First-principles data

1. Zr(NEtMe)4 adsorbed on amorphous Si3N4 with 4.3 NH2 and 4.3 NH per nm², coverage 0.43 per nm², intact: ωB97M-V//r2SCAN+rVV10 (remark: not checked against measurements; one small patch, and a learned potential made the glass; the surface is metastable, as it has a lower form; a bond of the surface opens) E$_{ad}$ (negative values indicate attraction to the surface) -1.78 eV
2. C$_{2}$H$_{6}$ on 4H-polytype SiC(0001) whose top Si atoms each carry one H, molecularly adsorbed at 1.02 per nm²: RPBE-D3//r2SCAN+rVV10 (remark: not checked against measurements) E$_{ad}$ (negative values indicate attraction to the surface) -0.17 eV
3. NH adsorbed on bare cubic TaN(100), distorted, coverage 0.65 per nm², intact: r2SCAN+rVV10 (remark: this method missed its lab check; the thin slab distorts; the surface is metastable, as it has a lower form) E$_{ad}$ (negative values indicate attraction to the surface) -5.20 eV
4. TiF$_{3}$/TiN(100) with mixed N/Ti termination: RPBE//rev-vdW-DF2 (remark: the same calculation in rev-vdW-DF2 missed its lab check) adsorption energy, with more negative values meaning stronger binding -1.50 eV, formation energy referenced to solid Ti and gas-phase HF and H$_{2}$ -4.87 eV
5. AlMe2Cl adsorbed on hydroxylated rutile SnO2(110), with 4.7 terminal OH and 4.7 bridging OH per nm², molecularly adsorbed at 0.78 per nm²: RPA@PBEsol//r2SCAN+rVV10 (remark: not checked against measurements; depends on the slab's thickness; counts from the monomer, though the vapour can be largely dimers; at best metastable, as a reacted form is lower in r2SCAN+rVV10; a bond of the surface opens) E$_{ad}$ (negative values indicate attraction to the surface) -1.59 eV
6. In(NMe2)3 adsorbed on bare β-Ga2O3(010), molecularly adsorbed at 0.73 per nm²: RPBE-D3//r2SCAN+rVV10 (remark: not checked against measurements; counts from the monomer, though the vapour can be largely dimers; the surface is metastable, as it has a lower form) E$_{ad}$ (negative values indicate attraction to the surface) -4.74 eV
7. ZnMe2 adsorbed on fluorinated α-Al2O3(0001), with 15.3 bridging F per nm², coverage 0.73 per nm², intact: r2SCAN+rVV10 (remark: not checked against measurements) E$_{ad}$ (negative values indicate attraction to the surface) -0.30 eV
8. SiH$_{3}$Cl adsorbed on the Si-terminated NbSi$_{2}$(10-12) surface: rev-vdW-DF2 (remark: this method missed its lab check; some starts fell apart, so it may be short-lived) adsorption energy, with more negative values meaning stronger binding -1.00 eV, formation energy w.r.t. SiH$_{4}$(g) + HCl(g) + H$_{2}$(g) -1.76 eV